Simulation summary

Within r2SCAN with semicore states, an O atom (bonded to 1 In and 3 Ga at 1.85 to 2.50 Å) in a-InGaO (In:Ga = 1:2) (melt-quench model no. 3, without defects) (remark: such values missed their lab check; a learned potential made the glass; the sign means little, as η is near 1) is found to have a ¹⁷O NMR quadrupolar coupling parameter C_Q of -2.67 MHz.
The reaction Zr-O-H* + GaMe3 → Zr-O-GaMe2* + CH4 (next cycle's ligand exchange; following O-H* + ZrCl4 → O-ZrCl3* + HCl and then O-ZrCl3* + H2O → O-ZrCl2(OH)* + HCl and then O-ZrCl2(OH)* + H2O → O-ZrCl(OH)2* + HCl and then O-ZrCl(OH)2* + H2O → O-Zr(OH)3* + HCl; the grafted Zr is bonded to one O and one OH of the surface) on α-cristobalite SiO2(101) with 4.9 single silanols per nm² (1.63 nm² cell) was studied in r2SCAN+rVV10, where its highest occupied level of the slab relative to the vacuum level after the reaction and removal of any gaseous product equals -6.70 eV, its slab ε<sub>LUMO</sub> referenced to the vacuum level (after the step, any evolved gas removed) equals -1.62 eV and its post-step minus pre-step surface dipole moment per cell (outward positive, any released gas excluded) equals -0.27 e Å.
interstitial N at a high-Σ asymmetric grain boundary in bcc Mo (Σ75, (3 -4 0)/(2 -11 10), 52.2°) (stability rank 133 (of 147 sites, from the most stable down) by ML interatomic potential, 0.67 solute atoms per nm² of area) was studied in r2SCAN + Landauer transport (remark: this method missed its lab check on pure metals' clean boundaries), where its RA_doped − RA_clean equals 0.013 fΩ m², its area-specific resistance equals 0.957 fΩ m², its mean electron reflection probability for incidence from the (3 -4 0) grain equals 53.4 %, its mean electron reflection probability for incidence from the (2 -11 10) grain equals 52.6 % and its area-normalised Landauer conductance, G/A equals 0.5535 ×10¹⁵ S/m².
the gas-phase dissociative electron attachment e⁻ + BCl2(iPr-amd) → BCl2⁻ + iPr-amd (iPr-amd: N,N'-diisopropylacetamidinato) was studied in ωB97M-V//ωB97X-D3(BJ) (remark: not checked against measurements), where its E<sub>th</sub> (thermochemical, 0 K) equals 4.08 eV.
Within DD-r2SCAN, a pair made of a H interstitial defect and a Mn-for-Ga substitution in wurtzite GaN [P6<sub>3</sub>mc, hexagonal] (ground-state structure at each charge state q) (remark: not checked against measurements) is found to have a charge-state +1 relaxation volume, Fermi level pinned to the valence band edge of 7.4 Å3, a relaxation volume in charge state +1 with the Fermi level at the conduction band minimum of 13.4 Å3, a strain derivative of the defect formation energy, dE_f/dε, for biaxial tension in the (001) plane, q = +1, E<sub>F</sub> at the VBM of -134 meV/%, a minimum ∂E<sub>form</sub>/∂ε over orientations, uniaxial tension along [100] with lateral relaxation, charge state +1, Fermi level at E<sub>v</sub> of -94 meV/% and a max. dE_f/dε over orientations (uniaxial stress ∥ [100], tensile ε > 0, q = +1, E<sub>F</sub> = E<sub>VBM</sub>) of -21 meV/%.
a substitutional fluorine impurity (F_O) in amorphous In-Ga-Zn-O of composition In:Ga:Zn = 3:2:1 (on a host O site, original nearest neighbours Ga (1.86 Å), Ga (1.95 Å) and In (2.15 Å)) was studied in r²SCAN (remark: a learned potential made the glass; not checked against measurements; one site in one model; a lower form exists; includes a lasting rearrangement of the glass), where its Fermi level, counted upwards from the conduction band minimum, at which the ion takes two electrons and parts into a neutral O vacancy and a distant ion (charge +1) equals 1.05 eV.
Within RPBE//rev-vdW-DF2, Ir(EtCp)(cod) adsorbed on Ir(111) precovered with 3.7 CO per nm² (1.61 nm² cell, cod: 1,5-cyclooctadiene) (remark: the same calculation in rev-vdW-DF2 missed its lab check on clean surfaces) is found to have an adsorption energy E<sub>ads</sub> (negative = bound) of 0.89 eV.
a CuInP<sub>2</sub>S<sub>6</sub>-type monolayer of AgAlP<sub>2</sub>S<sub>6</sub> (P up, relaxed from a polar starting geometry) was studied in r2SCAN+rVV10 (remark: not checked against measurements; it has no polar well), where its valence band maximum relative to the vacuum above (at M) equals -6.080 eV and its CBM at Γ vs. vacuum (top surface) equals -3.595 eV.
Within optB88-vdW//rev-vdW-DF2, the reaction CH3CCH* → CH2CCH* + H* on Rh(100) (remark: not checked against measurements) is found to have a ΔE of reaction with adsorbates at infinite separation of 0.07 eV.
Within ωB97M-V/SMD//B3LYP-D4 with 12 explicit outer waters, [Ge(C<sub>6</sub>H<sub>4</sub>O<sub>2</sub>)(OH)<sub>4</sub>]²⁻(aq) + C<sub>6</sub>H<sub>6</sub>O<sub>2</sub>(aq) ⇌ [Ge(C<sub>6</sub>H<sub>4</sub>O<sub>2</sub>)<sub>2</sub>(OH)<sub>2</sub>]²⁻(aq) + 2 H<sub>2</sub>O (ligand, in any protonation state: catecholate) (remark: not checked against measurements, and ωB97M-V/SMD's mean absolute error on binding constants is 2.5 log units) is found to have a log K at 25 °C of 6.9 and a standard Gibbs free energy of reaction at 25 °C of -39.4 kJ mol⁻¹.
gaseous HfCl2(NEt2) (name: dichloro(diethylamido)hafnium) was studied in binary-encounter-Bethe (BEB) theory on G0W0 levels//ωB97X-D3(BJ) (remark: not checked against measurements), where its total electron impact ionisation cross-section at 50 eV equals 24.7 Å², its total electron impact ionisation cross-section at 70 eV equals 25.7 Å², its total electron impact ionisation cross-section at 100 eV equals 24.7 Å², its total electron impact ionisation cross-section at 200 eV equals 19.3 Å², its total electron impact ionisation cross-section at 500 eV equals 11.2 Å² and its total electron impact ionisation cross-section at 1000 eV equals 6.72 Å².
Within r2SCAN+rVV10, the band of the Al-C stretch of CH3 bonded to Al (mixed with the skeletal bend at Al bonded to C and three O; rock of CH3 bonded to Al; one mode per cell) at the reacting site before the step O-AlMe(OiPr)* + H2O → O-Al(OH)(OiPr)* + CH4 (earlier: AlMe2(OiPr) monomer binds at O-H and loses Me as CH4) on amorphous InGaZnO4 with 6.9 OH per nm² (1.2 nm² cell) (remark: not checked against measurements; one small patch, and a learned potential made the glass) is found to have an absolute IR intensity A per cell (E-field perpendicular to the surface) of 24 km/mol.
The band of the symmetric La-O stretch of OH bonded to Hf and two La (mixed with the skeletal bend at Hf bonded to three Cl and three O; one mode per cell) at the reacting site before the step O-HfCl3* + H2O → O-HfCl2(OH)* + HCl (earlier: HfCl4 binds at O-H and loses Cl as HCl) on hexagonal La<sub>2</sub>O<sub>3</sub>(0001) hydroxylated to 10.0 OH groups per nm² (slab model with a cell area of 1.2 nm²) was studied in GGA-PBEsol (remark: such values missed their lab check in r2SCAN+rVV10; one of several forms of this termination; less sure, as it couples to atoms that were held), where its band position (harmonic approximation) equals 307 cm⁻¹.
Within LAK on r2SCAN geometries, a Zn atom (bonded to 4 O at 1.87 to 2.06 Å) in a-GaZnO (Ga:Zn = 1:2) (melt-quench model no. 4, without defects) (remark: such values missed their lab check; a learned potential made the glass) is found to have a C_Q(⁶⁷Zn) of -23.5 MHz.
aqueous cleavage of the Ge-O bond in Ge(GeH<sub>3</sub>)(OH)<sub>2</sub>-OGeH<sub>3</sub> (cluster model of germanium's native oxide) by HF (explicit solvation by 3 further H2O, 1 mol dm⁻³ etchant, by an associative mechanism) was studied in ωB97M-V/SMD//B3LYP-D4 (remark: this method missed its lab check), where its free energy of activation ΔG<sub>act</sub> (25 °C, max. rise from reactants or any prior minimum) equals 54.6 kJ mol⁻¹, its log10 of the Eyring rate constant per bond (s⁻¹) at 25 °C and 1 M etchant equals 3.2 and its log10 k<sub>Eyring</sub> (second order, per bond, k in L mol⁻¹ s⁻¹, dilute limit, 25 °C) equals 3.2.
Within r2SCAN with semicore states, an O atom (bonded to 2 Ga and 2 Zn at 1.88 to 2.06 Å) in amorphous In-Ga-Zn oxide (In:Ga:Zn = 2:3:1) (defect-free, quenched sample 5) (remark: such values missed their lab check; a learned potential made the glass) is found to have a ¹⁷O NMR quadrupolar coupling parameter C_Q of 1.36 MHz.
The reaction Si4H10(g) → Si2H5* + Si2H5* (dissociative adsorption; the two halves go to the two atoms of one dimer) at whichever two nearby dimer atoms give the lowest path (bare Si and bare Si) on clean Si(001)-(2×1) (2.36 nm² simulation cell) was studied in transition-state theory on rev-vdW-DF2//r2SCAN+rVV10 (remark: r2SCAN+rVV10 missed its lab check on barriers), where its log10 k<sub>ads</sub>→TS (k in s⁻¹) at 800 °C equals 10.4 and its log10 k<sub>ads</sub>→TS (k in s⁻¹) at 1000 °C equals 10.7.
A free-standing (100) slab, 2.93 nm thick, of hafnium nitride (HfN) [Fm-3m, cubic] (13-layer slab) was studied in r²SCAN, where its relaxed interlayer distance between layers 1 and 2 from the top equals 2.236 angstrom, its relaxed interlayer distance between layers 2 and 3 from the top equals 2.257 angstrom and its relaxed interlayer distance between layers 3 and 4 from the top equals 2.252 angstrom.
Within RPBE//rev-vdW-DF2, SiH<sub>2</sub>Cl<sub>2</sub>* → SiHCl<sub>2</sub>* + H* on Ni/Si-terminated NiSi(111) with 1.7 preadsorbed CH<sub>2</sub>CHCH<sub>2</sub> per nm² (periodic surface cell of 1.16 square nanometres) (remark: the saddle is mainly another motion than the bond's breaking; the reactant is unbound in this method, so this means little) is found to have an intrinsic activation energy of the surface step, from the adsorbed reactant of 0.33 eV.
Br<sub>i</sub> migration in tantalum carbide (TaC) [Fm-3m, cubic] (Br on the C site with that atom kicked out in the ground state, at the highest saddle point for 3D diffusion, where Br has 4 C and 4 Ta neighbors) was studied in r²SCAN, where its q<sub>Bader</sub>(Br) equals -0.34 e and its volume of the Br atom's Bader basin equals 13.2 Å3.
Within HSE06 ΔSCF on r2SCAN+rVV10 geometries, an N atom (bonded to 2 C and Hf, and to Ga of the surface; N-C 1.49 to 1.50 Å, N-Hf 2.22 Å, N-surface Ga 2.02 Å) of intact adsorbed Hf(NMe2)4 on bare β-Ga2O3(010) (coverage 0.73 per nm²) (remark: not checked against measurements; the surface is metastable, as it has a lower form; partly dissociated, with a bond stretched by over 18%; a bond of the surface opens) is found to have a N 1s XPS peak shift in binding energy, with N bonded to 2 C and one Hf in vapor-phase Hf(NMe2)4 set to zero of 1.94 eV.
Within r2SCAN on r2SCAN+rVV10 geometries, a C atom (in C2H6Al; bonded to 3 H and Al; C-Al 1.96 Å) of the adsorbed product of the step O-H* + AlMe3 → O-AlMe2* + CH4 on (-111)-oriented monoclinic HfO<sub>2</sub> with a hydroxylated surface holding 2.3 terminal OH, 2.3 bridged OH and 2.3 H<sub>2</sub>O per square nanometre (adsorbed at a surface density of 0.76 × 10¹⁴ per cm²) (remark: the product may have lower forms) is found to have a C Bader charge (ground state) of -0.74 e, a final-state Bader charge of C, including the core-hole charge of -1.35 e and a screening electrons gained by the adsorbate with the core hole (Bader count, which overstates charge transfer) of 0.09.
An O atom (of a hydroxyl; neighbours Ga at 1.96 Å (which has 5 O), Ga at 2.28 Å (5 O), In at 2.28 Å (6 O); H at 0.990 Å; 0.99 Å from the defect) at interstitial H (charge +1; as a hydroxyl; nearest metals Ga at 2.4 Å, In at 2.6 Å, Ga at 2.7 Å, In at 2.7 Å and Ga at 2.8 Å) in amorphous In-Ga oxide (In:Ga = 2:1) was studied in r2SCAN with a full core hole (remark: such values missed their lab check; a learned potential made the glass), where its change in oxygen K-edge X-ray absorption onset energy from that of the same atom without the defect equals 1.84 eV and its O K-edge absorption centroid shift relative to the same atom without the defect equals 0.72 eV.
Within HSE06 (relaxed in HSE06), N on O's site in amorphous Ga-Zn oxide (Ga:Zn = 5:1) (at an O site originally bonded to Ga at 1.84 Å, Ga at 1.86 Å, Ga at 2.01 Å, Fermi level at the conduction band minimum, against ½N2 and ½O2) (remark: a learned potential made the glass; not checked against measurements, and a related check on crystals missed; one site in one model; may include the glass's own relaxation; includes a lasting rearrangement of the glass) is found to have a defect formation energy E^f[X^q] for q = +1 of 6.53 eV.